Calculated properties

MgZnCd2Se4 (space group Cm); r2SCAN meta-GGA; avg. distance from Se to its 4 NNs 2.586 Å
Al2Ag2Se3S (space group C2); r2SCAN meta-GGA; avg. distance from Se to its 4 NNs 2.533 Å; avg. distance from S to its 4 NNs 2.405 Å
SnCu2BeSe2S2 (space group C2); HSE06 hybrid DFT; avg. distance from Se to its 4 NNs 2.416 Å; avg. distance from S to its 4 NNs 2.308 Å
Zn2Li2Na2SeS3 (space group Cm); DFT (PBEsol); avg. distance from Se to its 4 NNs 2.421 Å; avg. distance from S to its 4 NNs 2.407 Å
Y4S4TeSe (space group C2/m); HSE06 hybrid DFT; avg. distance from Se to its 4 NNs 2.927 Å; avg. distance from Te to its 4 NNs 3.012 Å
Hg8S6TeSe (space group Pm); r2SCAN meta-GGA; avg. distance from Se to its 4 NNs 2.684 Å; avg. distance from Te to its 4 NNs 2.807 Å
ordered Mg0.4Cd0.6Se (space group Cm); DFT (PBEsol); avg. distance from Se to its 4 NNs 2.608 Å
Zn4MgSe2STe2 (space group Cm); HSE06 hybrid DFT; avg. distance from Se to its 4 NNs 2.507 Å; avg. distance from S to its 4 NNs 2.419 Å
Bi2Rh2SeS (space group P21); HSE06 hybrid DFT; avg. distance from Se to its 4 NNs 2.567 Å; avg. distance from S to its 4 NNs 2.516 Å
Hg2Cd4S4TeSe (space group P1); HSE06 hybrid DFT; avg. distance from Se to its 4 NNs 2.669 Å
Zn5Se3STe (space group Cm); DFT (PBEsol); avg. distance from Se to its 4 NNs 2.446 Å; avg. distance from S to its 4 NNs 2.350 Å